r2SCAN+rVV10 run on La2NiCrO6 (P63/mmc) finished: mean atomic volume = 12.1 A^3/atom